Computed values

We ran DFT (PBEsol) on rhombohedral Si$_2$GeSn (R3m, No. 160) and found that its DOS near E$_F$ (about ±0.2 eV) is 0.083 states/eV per atom.
When trigonal GeSiC (P3m1, No. 156) (under 3 GPa pressure) is calculated with HSE12s+SOC, the calculated band gap is 0.00 eV.